{"formula": "4H-SiC", "case": "pair made of vanadium on the Si site and the H interstitial, 4H polytype, charge -2, spin 1, on the quasi-cubic site of Si, about Cs symmetry, nucleus: Si with 4 C at 1.82 to 1.91 Å, 3.08 Å from the atom with the most spin, mean of 2 alike", "xc": "HSE06", "remark": "the isotropic part lacks core polarization", "smallest-magnitude principal value of the ²⁹Si hyperfine tensor [MHz]": -13.5, "intermediate-magnitude principal value of the ²⁹Si hyperfine tensor [MHz]": -13.7, "silicon-29 hyperfine interaction along the principal axis of strongest coupling [MHz]": -16.1}